| compound | space group | theory | result |
|---|---|---|---|
| InNi₂Ti₂ | P4₂/mnm, tetragonal | r2SCAN meta-GGA | interband imaginary permittivity ε″ at 3 eV 15; interband imaginary permittivity ε″ at 5 eV 8.7 |
| Zn₂Mg₄Ba | Cmmm, orthorhombic | r2SCAN meta-GGA | interband imaginary permittivity ε″ at 0.5 eV 71; interband imaginary permittivity ε″ at 0.75 eV 44; interband imaginary permittivity ε″ at 1 eV 39; interband imaginary permittivity ε″ at 1.25 eV 24; interband imaginary permittivity ε″ at 1.5 eV 21; interband imaginary permittivity ε″ at 2 eV 11 |
| Ca3Hf2TiAs6 | C2/m | r2SCAN meta-GGA | interband imaginary permittivity ε″ at 3 eV 10; interband imaginary permittivity ε″ at 5 eV 11 |
| Sn₂Mg₂CaSr | P3̄m1, trigonal | r2SCAN meta-GGA | interband imaginary permittivity ε″ at 0.5 eV 0.73; interband imaginary permittivity ε″ at 0.75 eV 3.0; interband imaginary permittivity ε″ at 1 eV 3.6; interband imaginary permittivity ε″ at 1.25 eV 6.9; interband imaginary permittivity ε″ at 1.5 eV 12; interband imaginary permittivity ε″ at 2 eV 26 |
| Sr2Pd6Ge | C2/m | r2SCAN meta-GGA | interband imaginary permittivity ε″ at 3 eV 9.3; interband imaginary permittivity ε″ at 5 eV 5.3 |
| Pt₈Sc₃Ca | R3m, rhombohedral | r2SCAN meta-GGA | interband imaginary permittivity ε″ at 3 eV 15; interband imaginary permittivity ε″ at 5 eV 6.2 |
| AgRhMg₂ | Fm3̄m, cubic | r2SCAN meta-GGA | interband imaginary permittivity ε″ at 3 eV 12; interband imaginary permittivity ε″ at 5 eV 2.7 |
| Pt₅Ca₂Si₃ | Ibam, orthorhombic | r2SCAN meta-GGA | interband imaginary permittivity ε″ at 0.5 eV 94; interband imaginary permittivity ε″ at 0.75 eV 57; interband imaginary permittivity ε″ at 1 eV 34; interband imaginary permittivity ε″ at 1.25 eV 30; interband imaginary permittivity ε″ at 1.5 eV 21; interband imaginary permittivity ε″ at 2 eV 16 |
| LaAsSe | I4/mmm | r2SCAN+rVV10 | interband imaginary permittivity ε″ at 3 eV 3.6; interband imaginary permittivity ε″ at 5 eV 9.1 |
| CoFe₇ | Immm, orthorhombic | r2SCAN meta-GGA | interband imaginary permittivity ε″ at 0.5 eV 21; interband imaginary permittivity ε″ at 0.75 eV 17; interband imaginary permittivity ε″ at 1 eV 20; interband imaginary permittivity ε″ at 1.25 eV 21; interband imaginary permittivity ε″ at 1.5 eV 21; interband imaginary permittivity ε″ at 2 eV 18 |
| AlGa₂Pd₂Ba | Cmcm, orthorhombic | r2SCAN meta-GGA | interband imaginary permittivity ε″ at 3 eV 11; interband imaginary permittivity ε″ at 5 eV 6.0 |
| Ir₃Y₂Si₅ | Ibam, orthorhombic | r2SCAN meta-GGA | interband imaginary permittivity ε″ at 0.5 eV 72; interband imaginary permittivity ε″ at 0.75 eV 38; interband imaginary permittivity ε″ at 1 eV 25; interband imaginary permittivity ε″ at 1.25 eV 18; interband imaginary permittivity ε″ at 1.5 eV 19; interband imaginary permittivity ε″ at 2 eV 12 |
| SnAlPd₆Ba₂ | C2/m, monoclinic | r2SCAN meta-GGA | interband imaginary permittivity ε″ at 3 eV 9.3; interband imaginary permittivity ε″ at 5 eV 4.0 |
| PtInTe4 | C2/m | r2SCAN+rVV10 | interband imaginary permittivity ε″ at 3 eV 14; interband imaginary permittivity ε″ at 5 eV 6.8 |
| ScCo2Ge | Fm-3m | r2SCAN meta-GGA | interband imaginary permittivity ε″ at 3 eV 14; interband imaginary permittivity ε″ at 5 eV 15 |
| Sn₅Te₆ | R3̄m, rhombohedral | r2SCAN+rVV10 | interband imaginary permittivity ε″ at 0.5 eV 48; interband imaginary permittivity ε″ at 0.75 eV 16; interband imaginary permittivity ε″ at 1 eV 6.0; interband imaginary permittivity ε″ at 1.25 eV 4.8; interband imaginary permittivity ε″ at 1.5 eV 13; interband imaginary permittivity ε″ at 2 eV 45 |